Within HSE06, BiO(HCO2) [P21/m] is found to have a computed least direct gap of 4.46 eV.

Tc4RuB2 (technetium ruthenium boride) [C2/c] was studied in r2SCAN, where its Fermi velocity equals 2.37 10⁵ m/s.

Within r2SCAN, YbGa [Cmcm] is found to have a formation energy of -0.60 eV per atom.

In experiments on LaCuSe2 (P21/c), the density is 6.65 g/cm³ (monoclinic, X-ray). Within r2SCAN+rVV10, LaCuSe2 (lanthanum copper selenide) [P21/c] is found to have a density of 6.52 g/cm³, an energy above competing phases of -13 meV/atom and a cohesive energy of 4.99 eV/atom.

Within PBEsol, quasi-harmonic to first order, Nb3B3C [Cmcm] is found to have a mean linear thermal expansion from 300 to 1000 K by PBEsol of 6.5 10⁻⁶/K, a mean linear thermal expansion at 300 K by PBEsol of 5.1 10⁻⁶/K, a mean Grüneisen parameter at 300 K by PBEsol of 1.57 and a thermal pressure coefficient at 300 K by PBEsol of 4.38 MPa/K.

tetradymite-type Sb2Te2S was studied in HSE06, where its computed band gap equals 0.64 eV.

TlSe-type GaInTe2 was studied in r2SCAN+rVV10, where its volume equals 29.8 Å³ per atom.

Within r2SCAN+rVV10, SnS [I41/amd] (remark: without LO-TO splitting) is found to have a highest zone-center phonon frequency of 297 cm⁻¹.

Within HSE06, Pb4Te3S [Pm-3m] is found to have a computed band gap of 0.34 eV.

KTaCl6 (potassium tantalum chloride) [R-3] was studied in r2SCAN+rVV10, where its volume equals 28.4 Å³ per atom.

Within HSE06, CsTi2O3F3 [F-43m] is found to have an electronic permittivity of 3.04, a lowest optical vibration at Γ of 45 cm⁻¹ and a highest vibration at Γ, with the longitudinal shift of 906 cm⁻¹.

KYGe4 (potassium yttrium germanide) [R-3m] was studied in PBEsol, where its net magnetic moment equals 0.00 μB per atom.

Within r2SCAN, Na2HgTiO4 [P2/c] is found to have a net magnetic moment of 0.00 μB per atom.

Mg4ZnO5 (magnesium zinc oxide) [I4/mmm] was studied in HSE06, where its formation energy equals -2.52 eV per atom.

Y3Bi5O12 (yttrium bismuth oxide) [I-43m] was studied in at 0 K, r2SCAN, where its largest clamped Pockels coefficient r equals 2.28 pm/V, its clamped n³r in the best direction equals 24.4 pm/V and its largest clamped n³r over the permittivity along the field equals 1.34 pm/V.

Rb4(N3)3I [Im-3] was studied in HSE06, where its computed band gap equals 5.29 eV.

CaCu2Ge2 (calcium copper germanide) [I4/mmm] was studied in r2SCAN, where its net magnetic moment equals 0.00 μB per atom.

Within r2SCAN, RuAsTe [P21/c] is found to have a static dielectric constant of 30.6.

PbAl2Te4 [I422] was studied in HSE06, where its computed band gap equals 1.45 eV.

Within r2SCAN, AgNa2SbS3 [Cm] is found to have a density of 3.68 g/cm³, an energy above competing phases of 43 meV/atom and a cohesive energy of 3.09 eV/atom.

Be3Si2B2O10 [Pbcn] was studied in HSE06, where its computed least direct gap equals 8.13 eV.

Within r2SCAN, intermetallic Y2Os3Be [P63/mmc] is found to have a share of sunlight that a flat surface absorbs of 38 %, a plasmonic quality −ε1/ε2 at 450 nm of 0.01, a reflectance at 450 nm of 56 % and a contrast of the reflectance between polarisations at 450 nm of 8 points.

Tl2Cu2HfTe4 [C222] was studied in HSE06, where its computed least direct gap equals 1.67 eV.

KV3O12SeTe [P63] was studied in r2SCAN, of the electrons alone, at long wavelengths, where its refractive index equals 2.096 and its birefringence equals 0.231.